First-principles data

| crystal | space group | method | reflectance (λ = 450 nm) [%] | reflectance (λ = 550 nm) [%] | reflectance (λ = 633 nm) [%] | reflectance (λ = 650 nm) [%] |
|---|---|---|---|---|---|---|
| Cu2Pd4La | I4/mmm, #139 | r2SCAN | 48 | 51 | 53 | 53 |
| Al3GaPt4Ca2 | P-4m2, #115 | r2SCAN | 55 | 63 | 69 | 70 |
| Ga5Ca | I4/mmm, #139 | r2SCAN | 61 | 61 | 60 | 60 |
| Ga4Pd3Sr2Si | P-4m2, #115 | r2SCAN | 55 | 67 | 63 | 64 |
| PdTi2ZrN | P4/mmm, #123 | r2SCAN | 52 | 49 | 48 | 49 |
| Zn9Cu2Sr | I41/amd, #141 | r2SCAN | 70 | 70 | 66 | 66 |
| SrZn5 | Pnma | r2SCAN | 63 | 62 | 60 | 59 |
| Ca6In5Al | Cmmm | r2SCAN | 60 | 56 | 67 | 67 |